Simulation summary

According to ωB97X-D3(BJ), gaseous PdCl2(PMe3)⁺ (doublet, cation of: dichloro(trimethylphosphine)palladium) has a shortest Pd–Cl bond length (central atom to ligand) of 2.176 angstrom, a longest Pd–Cl distance from the central atom to a ligand of 2.186 angstrom, a R_Pd–P of 2.234 angstrom, a Cl–Pd–Cl valence angle of 169 °, a smallest angle between Pd–Cl and Pd–P bonds at the same Pd atom of 89 ° and a maximum Cl–Pd–P valence angle of 96 °.
At the RPBE level, Ag [Fm3̄m] ((001)[100] shear loading, all other σij = 0) (remark: the same calculation in r2SCAN missed its lab check) shows an ideal shear strength (first maximum of the true stress) of 2.47 GPa.
At the ωB97X-D3(BJ) level, the protolysis reaction WCl₆(g) + HN(CH₃)₂(g) → W(N(CH₃)₂)Cl₅(g) + HCl(g) shows a W-N bond length in the first product (bond formed by the reaction) of 1.92 angstrom, a Mayer bond order of the new W-N bond in the first product of 1.31, a Hirshfeld charge q(W) in the first product of 0.58 e, a length of the newly formed H–Cl bond in the second product of 1.28 angstrom and a Mayer bond order between the newly bonded H and Cl atoms in the second product of 0.99.
At the ωB97X-D3(BJ) level, gaseous Si(O)HBr⁻ (doublet, anion of: bromohydridooxosilicon) shows a q_Hirshfeld(Si) of 0.05 e, a q_Hirshfeld(O) of -0.58 e, a q_Hirshfeld(H) of -0.12 e, a q_Hirshfeld(Br) of -0.35 e, a Hirshfeld spin population on the Si atom of 0.63 and a Hirshfeld spin population on the O atom of 0.17.
At the r2SCAN+rVV10 level, a surface O atom (bonded to 2 H and 2 Hf; donating an H bond to O; 0.5 Å below the adsorbate-free surface's top heavy atom) beside reacted SOCl2 (split into ClOS (on Hf and O) and Cl (on Hf)) on hydroxylated monoclinic HfO₂ (1̄11) facet with 2.3 terminal OH and 2.3 μ-OH groups per nm² (at a coverage of 0.76/nm²) (remark: other products may be lower) shows a length of the shortest oxygen–hydrogen bond of 0.98 angstrom, a distance from O to its farthest bonded H neighbor of 0.99 angstrom, a length of the shortest oxygen–hafnium bond of 2.28 angstrom, a distance from O to its farthest bonded Hf neighbor of 2.47 angstrom and a length of the hydrogen bond donated to oxygen, measured between H and the acceptor of 1.74 angstrom.
At the r2SCAN+rVV10 level, Au2 cluster adsorbed on clean alpha-Al₂O₃(0001) (most stable three-dimensional or standing geometry) shows a smallest Au-Au separation within the cluster of 2.47 angstrom, a nearest-neighbor distance to a surface O atom of 2.17 angstrom, a Q_Bader of the cluster of -0.18 e, a total Hirshfeld spin moment of the cluster of 0.0 μ_B and an adhesion energy relative to the free cluster frozen in its supported geometry (positive = bound) of 1.76 eV.
At the PBE0-D3(BJ)//ωB97X-D3(BJ) level, the gas-phase silylation Ir(acac)(cod) + SiH4 → Ir(SiH3)(cod) + Hacac (Hacac: acetylacetone (enol), acac: acetylacetonate, cod: 1,5-cyclooctadiene) (remark: not checked against measurements) shows a 298 K enthalpy of the transition structure for elementary step 1 of 2 on the singlet PES relative to infinitely separated reactants of 12.7 kJ/mol.
According to r2SCAN+rVV10, Mo(110), with half a layer of O in threefold hollows (2×1), after adsorbing 3.6 Cl per nm² (1.12 nm² cell) (remark: a rebuilt layer, which a real surface needn't reach) has a Q_Bader (mean) of added Cl bound to 3 Mo of -0.55 e and an average Cl–Mo bond length of added Cl bonded to 3 Mo of 2.569 angstrom.